monoclinic Sc8As4Se3 in C2/m, No. 12 was studied in r2SCAN meta-GGA, where its bulk modulus B equals 82 GPa.